First-principles data

When Zn2GeS4 (I-4) is calculated with an optimally tuned hybrid with spin-orbit coupling, the theoretical band gap is 3.55 eV.